Calculated properties

According to r2SCAN meta-GGA, Th at the coincidence interface of Ir(111) with O-terminated α-quartz SiO2(0001) (most stable site, one solute atom per 0.83 nm², matched at 13:4 surface cells, rotated by 13.9°, SiO2 strained by -0.4% and -0.4%) (remark: an idealized interface, with no sites tried inside the SiO2; the partner has distorted) has a closest Th-O separation at the solute atom of 2.30 angstrom, a closest Th-Si separation at the solute atom of 2.94 angstrom, a closest Th-Ir separation at the solute atom of 3.04 angstrom, a Bader charge of the Th solute of 2.48 e and a V_Voronoi of the Th solute of 16.4 Å^3.